First-principles data

HfTiN (space group P2/m) by DFT-r2SCAN => Ti–neighbour distance averaged over the 3 closest atoms 2.112 Å